Computed values

| compound | symmetry | method | width of hyperbolic range [eV] | mean interband ε2 from 800 to 2500 nm |
|---|---|---|---|---|
| BaAgIn5 | P4/mmm | r2SCAN meta-GGA | 0.00 | 52 |
| La2In3 | Fdd2 | r2SCAN meta-GGA | 0.00 | 33 |
| Ni8Si2As | Immm | r2SCAN meta-GGA | 0.00 | 50 |
| BaSrPdGa | R3m | r2SCAN+rVV10 | 0.00 | 29 |
| Ni5CuAl2 | I4/mmm | r2SCAN meta-GGA | 0.00 | 47 |
| Zr6InBi2 | P-62m | r2SCAN meta-GGA | 0.00 | 33 |
| Ca2Pd4ZnSn3 | P-4m2 | r2SCAN meta-GGA | 0.00 | 33 |
| Au2Zn2Ga | Pmmn | r2SCAN meta-GGA | 0.00 | 40 |
| Y6PN2S2 | C2/m | r2SCAN meta-GGA | 0.00 | 17 |
| BaIn2Bi | P4/mmm | r2SCAN+rVV10 | 0.00 | 49 |
| Zr5Nb2 | I4/mmm | r2SCAN meta-GGA | 0.00 | 44 |
| La2MgPd3Al4 | P-4m2 | r2SCAN meta-GGA | 0.00 | 37 |
| La8Si3Te4S | R-3m | r2SCAN+rVV10 | 0.00 | 5.4 |
| Er4Ni13C4 | Cmmm | r2SCAN meta-GGA | 0.00 | 38 |
| In6Ga8Sn | R-3 | r2SCAN meta-GGA | 0.00 | 51 |
| Ca3Mg2Cu4 | C2/m | r2SCAN meta-GGA | 0.00 | 34 |
| Sr2Au6Si3 | P-62m | r2SCAN meta-GGA | 0.00 | 32 |
| NbVGa2 | P4/mmm | r2SCAN meta-GGA | 0.00 | 46 |
| Bi2Cu2ScO4S2 | I4/mmm | r2SCAN+rVV10 | 0.54 | 1.8 |
| Ba2MgPd4Bi3 | P-4m2 | r2SCAN+rVV10 | 0.00 | 28 |
| SrIr2Al3 | Cmcm | r2SCAN meta-GGA | 0.00 | 39 |
| LaNiRu2Ga4 | R-3m | r2SCAN meta-GGA | 0.00 | 31 |
| Ca2Rh3Bi | R-3m | r2SCAN meta-GGA | 0.00 | 44 |
| LaAg4Ga2 | Cmmm | r2SCAN meta-GGA | 0.00 | 36 |